| crystal | symmetry | case | method | result |
|---|---|---|---|---|
| Sb0.733As1.267Te3 | R-3m | random substitutional alloy | HSE | calculated band gap 0.57 eV |
| ScTi5Co6 | Immm | - | r2SCAN + spin-orbit coupling | orbital moments (spins along c, Sc) -0.008 μB; orbital moments (spins along a, Sc) -0.008 μB |
| VTeI | P21/m | - | r2SCAN + spin-orbit coupling | magnetic anisotropy constant 0.085 MJ/m³; magnetic anisotropy energy 0.046 meV per magnetic atom |
| Ca2OsH6 | Fm-3m | at 300 K | r²SCAN | four phonon percent of heat carrying phonons scattering 16 |